Compound	Space group	Case	Method	Remark	Result
Cs1 F2 H4 K5	C2/m, monoclinic	-	hybrid DFT (HSE06)	-	mean distance from K to its 6 nearest neighbours 2.814 Å; mean distance from Cs to its 6 nearest neighbours 2.984 Å
CaY2ZrP4	P2/m	neutral Zr-on-Ca antisite, 32-atom cell, from the pure elements	DFT (PBEsol)	-	formation energy -1.25 eV
Sc2HfIr2	P-3m1	(11-20) surface, 4.5 Å film	r2SCAN+SOC	-	density of states within about 0.2 eV of the Fermi level 0.921 states/eV per atom
Sc4HfPd5	P4/mmm	-	PET-OMat-S (machine-learned potential)	-	elastic constant C44 43.73 GPa; Poisson's ratio (Hill average) 0.363; longitudinal speed of sound in a polycrystal 4.397 km/s; transverse speed of sound in a polycrystal 2.040 km/s; elastic Debye temperature 259.3 K
Ga1 La1 Mg1 Pd2	I-4m2, tetragonal	-	r2SCAN+SOC	-	density of states within about 0.4 eV of the Fermi level 0.558 states/eV per atom
As1 Te2(10-11) surface	P-3m1, trigonal	15.0 Å thin film	HISS	doubtful	density of states within about 0.2 eV of the Fermi level 0.352 states/eV per atom
Ga1 Rh1 Sr1	P4/nmm, tetragonal	-	r2SCAN+SOC	doubtful: it includes the strain energy of another functional's geometry	formation energy -0.70 eV per atom
Ge2 Rh1 Y1 Zn1	I-4m2, tetragonal	-	DFT (r2SCAN)	-	lattice constant a 4.024 Å; lattice constant c 10.81 Å
Ca1 Cu1 P2	Cmcm, orthorhombic	-	DFT (r2SCAN)	-	density of states within about 0.2 eV of the Fermi level 0.245 states/eV per atom
cubic CdS	F-43m, cubic	substitutional rhenium on the cadmium site, sublattice concentration 1/16	hybrid DFT (HSE06)	doubtful: it includes the strain energy of another functional's geometry	substitution energy 4.51 eV
Re2 Se1 Te3	P-1, triclinic	two-dimensional crystal, 1-layer	rev-vdW-DF2	-	ionization energy 4.77 eV
full-Heusler Co2FeSi	-	substitutional zinc on the silicon site, sublattice concentration 1/8	DFT-LDA	-	density of states within about 0.4 eV of the Fermi level 1.147 states/eV per atom; spin polarisation near the Fermi level -62.86 %; net spin moment of the cell 39.43 μB; largest spin moment on one atom 2.626 μB
rock-salt CeSb(110) surface	-	13.3 Å thin film	DFT (PBEsol)	-	mean distance to the nearest neighbour 3.101 Å; distance between the film's outermost nuclei 11.19 Å; shortest distance between two atoms 3.045 Å
CsGdS2	R-3m	neutral Gd interstitial, 28-atom cell	DFT (r2SCAN)	-	net spin moment of the cell 59 μB; largest spin moment on one atom 7.671 μB
BaNbRhO6	P312	(11-20) surface, 7.9 Å film	hybrid DFT (HSE06)	-	ionization energy 6.80 eV
Hf6AlAs2	P-62m	-	TM	doubtful: it includes the strain energy of another functional's geometry	formation energy -0.69 eV per atom